Simulation summary

- (110) Sc$_2$RhGa surface [Fm$\bar{3}$m]: RPBE (remark: on (110), nearest to Rh) RPBE energy of the N$_2$ dissociation transition state relative to the gas-phase molecule and clean surface 0.28 eV, DFT-RPBE energy of side-by-side N$_2$ dissociation products -1.08 eV